{"compound": "Ge(111) with a monolayer of H (one on each outermost Ge atom)", "system": "etch step (*Ge)2GeF2 + HF(g) + HF(g) → (*Ge)GeF3 + *GeH + HF(g) (HF breaking the Ge-Ge back bond, with a second HF as the proton's relay; once the site has reacted with 1 HF), A_cell = 1.25 nm²", "method": "r²SCAN+rVV10", "lower-bound value of the transition structure's imaginary frequency [1/cm]": 1242}
{"compound": "hydroxylated rutile SnO2(110), with 4.7 terminal OH and 4.7 bridging OH per nm²", "system": "etch step *Sn + *OH + HF(g) + HF(g) → *Sn-F + HF(g) + H2O(g) (HF turning OH into H2O, with a second HF as the proton's relay), A_cell = 1.29 nm²", "method": "r²SCAN+rVV10", "remark": "sensitive to the slab's thickness; so low a frequency is only rough", "lower-bound value of the transition structure's imaginary frequency [1/cm]": 155}
{"compound": "Si0.5Ge0.5(100), with OH on each dimer's Si and H on its Ge, on alternate sides of the row", "system": "etch step (*GeH)(*Si)2Si(OH) + HF(g) + H2O(g) → (*GeH)(*Si)2SiF + H2O(g) + H2O(g) (HF replacing OH, with H2O as the proton's relay), at the Si that starts bonded to O at 1.66, Si at 2.35, Si at 2.36 and Ge at 2.47 Å, whose 1.66 Å bond breaks, 1.22 nm² cell", "method": "r²SCAN+rVV10", "remark": "one random arrangement of the alloy; the saddle covers only part of the step; so low a frequency is only rough", "lower-bound value of the transition structure's imaginary frequency [1/cm]": 128}
{"compound": "Si(110) with a monolayer of H (one on each outermost Si atom)", "system": "etch step (*Si)SiCl3 → *SiCl + SiCl2(g) (SiCl2 leaving; once the site has reacted with 2 HCl), A_cell = 1.25 nm²", "method": "r²SCAN+rVV10", "remark": "other bonds change too; so low a frequency is only rough", "lower-bound value of the transition structure's imaginary frequency [1/cm]": 129}